Simulation summary

unmodified copper (111), ordered monolayer of the thiol C8H18S (R-SH → RS* + ½ H2, R = octyl), packing density 3.64 molecules/nm², 1 per supercell / r2SCAN+rVV10 on rev-vdW-DF2 geometries (remark: not checked against measurements) / substrate work function before coating: 4.95 eV
unmodified molybdenum (110), ordered monolayer of the carboxylic acid C7H6O2 (R-COOH → RCOO* + ½ H2, R = phenyl), packing density 3.58 molecules/nm², 1 per supercell / BEEF-vdW on rev-vdW-DF2 geometries (remark: not checked against measurements) / substrate work function before coating: 4.79 eV